DFT results

| crystal | symmetry | method | result |
|---|---|---|---|
| YZr2P3 | Immm | r2SCAN meta-GGA | average volume of yttrium atoms by Bader partitioning 14.1 Å³; average volume of zirconium atoms by Bader partitioning 14.0 Å³; average volume of phosphorus atoms by Bader partitioning 25.5 Å³ |
| LaY2Mg | P4/mmm, no. 123 | r2SCAN meta-GGA | average volume of lanthanum atoms by Bader partitioning 37.0 Å³; average volume of yttrium atoms by Bader partitioning 28.8 Å³; average volume of magnesium atoms by Bader partitioning 32.4 Å³ |
| LaMnCo2 | R-3m, no. 166 | r2SCAN meta-GGA | average volume of lanthanum atoms by Bader partitioning 25.2 Å³; average volume of manganese atoms by Bader partitioning 17.2 Å³; average volume of cobalt atoms by Bader partitioning 18.2 Å³ |
| Sc4Co3Pt | Pmmm, no. 47 | r2SCAN meta-GGA | average volume of scandium atoms by Bader partitioning 10.6 Å³; average volume of cobalt atoms by Bader partitioning 20.3 Å³; average volume of platinum atoms by Bader partitioning 25.8 Å³ |